Sn6Si5C (Cm), Co(Si) center (site 5 of 5), 1 out of 15
functional: LDA
density of states within about 0.4 eV of the Fermi level: 0.204 states/eV per atom

L12 FePd3 (Pm-3m)
functional: LDA
density of states within about 0.4 eV of the Fermi level: 1.073 states/eV per atom
spin polarisation near the Fermi level: -50.62 %
largest spin moment on one atom: 3.224 μB
expt.: ordered moment = 2.72 μB (Cu3Au type, for Fe, ordered state)

W5Al2C3 (tungsten aluminum carbide) (R-3m), Re(W) center (site 3 of 3), 1 out of 20
functional: HSE
remark: doubtful: the cells may differ in a second way, such as a distortion that only some of them made, so their differences needn't come from the stated change
density of states within about 0.4 eV of the Fermi level: 0.418 states/eV per atom

BaSrPtGe (barium strontium platinum germanide) (R3m)
functional: r²SCAN+SOC
density of states within about 0.4 eV of the Fermi level: 0.738 states/eV per atom

intermetallic Cr8Co (I4/mmm)
functional: r²SCAN
density of states within about 0.4 eV of the Fermi level: 0.800 states/eV per atom
spin polarisation near the Fermi level: 12.61 %
largest spin moment on one atom: 1.700 μB

Ti4GaC2 (Cmcm), neutral Ga-on-Ti antisite (14-fold site), 42-atom cell
functional: HSE03
density of states within about 0.4 eV of the Fermi level: 0.408 states/eV per atom

Ba2Sr2Ga12AlIn3 (I4mm)
functional: r²SCAN
remark: doubtful
density of states within about 0.4 eV of the Fermi level: 0.298 states/eV per atom

intermetallic Ca2VIr3 (P63/mmc), Mo(V) center, 1 out of 6
functional: LDA
density of states within about 0.4 eV of the Fermi level: 0.718 states/eV per atom

intermetallic Zn2Ga3Al6 (R-3m)
functional: r²SCAN
density of states within about 0.4 eV of the Fermi level: 0.339 states/eV per atom

PdNiCuGa (I-4m2), Zn substituting for Ga, 1 in 8
functional: HSE
density of states within about 0.4 eV of the Fermi level: 0.218 states/eV per atom

intermetallic MgLa14Bi (P4/mmm)
functional: HSE12
density of states within about 0.4 eV of the Fermi level: 1.023 states/eV per atom

intermetallic W3Rh5 (Amm2), neutral V(W) center (site 2 of 3), supercell of 32 atoms
functional: r²SCAN
density of states within about 0.4 eV of the Fermi level: 0.709 states/eV per atom

Mg3Ni4P4 (magnesium nickel phosphide) (C2/m), Cu(Ni) center, 1 out of 12
functional: HSE
density of states within about 0.4 eV of the Fermi level: 0.259 states/eV per atom

PbGe2Se3 (Cmcm)
functional: r²SCAN+rVV10
density of states within about 0.4 eV of the Fermi level: 0.120 states/eV per atom

intermetallic Sr2MgIn2 (P4/mbm), Sn(In) center, 1 out of 12
functional: r²SCAN
density of states within about 0.4 eV of the Fermi level: 0.735 states/eV per atom

copper selenophosphate (Cu3PSe4) (P-43m), As(Se) center, 1 out of 16
functional: r²SCAN
density of states within about 0.4 eV of the Fermi level: 0.377 states/eV per atom